{"compound": "SnBrCl", "space_group": "Cmmm", "method": "PET-MAD-S 1.6 (machine-learned potential)", "remark": "without LO-TO splitting", "highest phonon wavenumber at q = 0 (without LO–TO splitting) [cm⁻¹]": 217}